{"formula": "a-Si₃N₄ with an areal density of 4.3 per nm² for NH₂ and 4.3 per nm² for NH", "case": "H2 adsorbed on a full inhibitor layer of butyltrihydroxysilane (bound by Si(nBu)(OH)3 + NH2* → SiC4H11O3* + NH3; 3.4 per nm²), surface cell area 1.16 nm²", "xc": "r2SCAN+rVV10", "remark": "this method missed its lab check on layers' densities and losses; one patch of a glass that a learned potential made; the slab has a lower form", "energy of molecular adsorption, with negative values meaning bound [eV]": -0.04}